DFT results

Task: estimate the r2SCAN meta-GGA result for Ba2ScVO6 (space group Fm-3m).
Answer: 1D u_rms(Ba) at 298 K 0.077 angstrom, 1D u_rms(Sc) at 298 K 0.092 angstrom, 1D u_rms(V) at 298 K 0.086 angstrom and 1D u_rms(O) at 298 K 0.082 angstrom

Task: estimate the r2SCAN meta-GGA result for VFeP (space group Pnma).
Answer: 1D u_rms(V) at 298 K 0.065 angstrom, 1D u_rms(Fe) at 298 K 0.053 angstrom and 1D u_rms(P) at 298 K 0.057 angstrom

Task: estimate the r2SCAN+U result for CoTi2O2(PO4)2 (space group P2_1/c).
Answer: 1D u_rms(Co) at 298 K 0.076 angstrom, 1D u_rms(Ti) at 298 K 0.065 angstrom, 1D u_rms(P) at 298 K 0.063 angstrom and 1D u_rms(O) at 298 K 0.088 angstrom

Q: What does r2SCAN meta-GGA give for MgTiRh4Zn2 (space group P4/mmm)?
A: The 1D u_rms(Mg) at 298 K is 0.076 angstrom, the 1D u_rms(Ti) at 298 K is 0.073 angstrom, the 1D u_rms(Rh) at 298 K is 0.067 angstrom and the 1D u_rms(Zn) at 298 K is 0.073 angstrom.

Task: estimate the r2SCAN+U result for Ni2Mo3O8 (space group P6_3mc).
Answer: 1D u_rms(Ni) at 298 K 0.069 angstrom, 1D u_rms(Mo) at 298 K 0.055 angstrom and 1D u_rms(O) at 298 K 0.071 angstrom

Q: What does r2SCAN meta-GGA give for Ba3AlN3 (space group P6_3/m)?
A: The 1D u_rms(Ba) at 298 K is 0.115 angstrom, the 1D u_rms(Al) at 298 K is 0.108 angstrom and the 1D u_rms(N) at 298 K is 0.125 angstrom.

Q: What does r2SCAN meta-GGA give for scheelite-type sodium rhenate(VII)?
A: The 1D u_rms(Na) at 298 K is 0.150 angstrom, the 1D u_rms(Re) at 298 K is 0.107 angstrom and the 1D u_rms(O) at 298 K is 0.132 angstrom.

Task: estimate the r2SCAN meta-GGA result for potassium lanthanum tetraphosphate (KLaP4O12) (space group P2_1).
Answer: 1D u_rms(K) at 298 K 0.152 angstrom, 1D u_rms(La) at 298 K 0.079 angstrom, 1D u_rms(P) at 298 K 0.085 angstrom and 1D u_rms(O) at 298 K 0.119 angstrom